CaFeO2 (P-421m, tetragonal) by r2SCAN+U => sum of the elastic compliance constants s11 and s12 at 0 K 3.59 1/TPa, elastic compliance S13 at 0 K -2.36 1/TPa, elastic compliance S33 at 0 K 12.6 1/TPa
GdTiO3 (Pnma) by r2SCAN+U => elastic compliance S11 at 0 K 6.55 1/TPa, elastic compliance S22 at 0 K 5.57 1/TPa, elastic compliance S33 at 0 K 5.34 1/TPa, elastic compliance S12 at 0 K -2.59 1/TPa, elastic compliance S13 at 0 K -2.59 1/TPa, elastic compliance S23 at 0 K -0.80 1/TPa
Zn2PN3 (Cmc21) by r2SCAN => elastic compliance S11 at 0 K 3.57 1/TPa, elastic compliance S22 at 0 K 3.80 1/TPa, elastic compliance S33 at 0 K 3.18 1/TPa, elastic compliance S12 at 0 K -1.16 1/TPa, elastic compliance S13 at 0 K -0.63 1/TPa, elastic compliance S23 at 0 K -0.85 1/TPa
Pd4S (P-421c, tetragonal) by r2SCAN => sum of the elastic compliance constants s11 and s12 at 0 K 5.82 1/TPa, elastic compliance S13 at 0 K -3.83 1/TPa, elastic compliance S33 at 0 K 10.3 1/TPa
Ga2GeSe (I-42d) by r2SCAN => sum of the elastic compliance constants s11 and s12 at 0 K 10.1 1/TPa, elastic compliance S13 at 0 K -4.37 1/TPa, elastic compliance S33 at 0 K 14.4 1/TPa
chalcopyrite AgAlSe2 (I-42d) by r2SCAN => sum of the elastic compliance constants s11 and s12 at 0 K 19.2 1/TPa, elastic compliance S13 at 0 K -14.2 1/TPa, elastic compliance S33 at 0 K 35.8 1/TPa
15R-ZnS (R3m, rhombohedral) by r2SCAN => sum of the elastic compliance constants s11 and s12 at 0 K 6.31 1/TPa, elastic compliance S13 at 0 K -1.86 1/TPa, elastic compliance S33 at 0 K 7.83 1/TPa
LaFe2P2 (I4/mmm, tetragonal) by r2SCAN => sum of the elastic compliance constants s11 and s12 at 0 K 6.19 1/TPa, elastic compliance S13 at 0 K -3.64 1/TPa, elastic compliance S33 at 0 K 13.1 1/TPa
Pd2B (Pnnm, orthorhombic) by r2SCAN => elastic compliance S11 at 0 K 14.3 1/TPa, elastic compliance S22 at 0 K 14.1 1/TPa, elastic compliance S33 at 0 K 6.16 1/TPa, elastic compliance S12 at 0 K -10.3 1/TPa, elastic compliance S13 at 0 K -1.80 1/TPa, elastic compliance S23 at 0 K -2.38 1/TPa
VSe (P63/mmc) by r2SCAN => sum of the elastic compliance constants s11 and s12 at 0 K 8.23 1/TPa, elastic compliance S13 at 0 K -3.71 1/TPa, elastic compliance S33 at 0 K 10.6 1/TPa
Nb3Si2 (P4/mbm, tetragonal) by r2SCAN => sum of the elastic compliance constants s11 and s12 at 0 K 2.53 1/TPa, elastic compliance S13 at 0 K -1.04 1/TPa, elastic compliance S33 at 0 K 4.12 1/TPa
beta-MoB2 (R-3m, rhombohedral) by r2SCAN => sum of the elastic compliance constants s11 and s12 at 0 K 1.62 1/TPa, elastic compliance S13 at 0 K -0.40 1/TPa, elastic compliance S33 at 0 K 1.69 1/TPa
MoRu3 (P-6m2, hexagonal) by r2SCAN => sum of the elastic compliance constants s11 and s12 at 0 K 1.64 1/TPa, elastic compliance S13 at 0 K -0.53 1/TPa, elastic compliance S33 at 0 K 2.07 1/TPa
Pd5AgP (P4/mmm) by r2SCAN => sum of the elastic compliance constants s11 and s12 at 0 K 4.13 1/TPa, elastic compliance S13 at 0 K -2.20 1/TPa, elastic compliance S33 at 0 K 6.77 1/TPa